Calculated properties

r2SCAN meta-GGA predicts that Nb₂S (space group C2/m) has a crystallographic density Dx of 6.82 g/cm³, an energy relative to competing phases of 15 meV atom⁻¹, a cohesive energy per atom of 6.03 eV atom⁻¹ and an electronic density of states at the Fermi level N(EF) of 0.55 per eV per atom.

r2SCAN meta-GGA predicts that Ga₈O₅(BO₄)(BO₃)₃ (space group Cm) has an ε_STH − ε_VBM of 2.53 eV and an EST (hole) of 1.184 eV.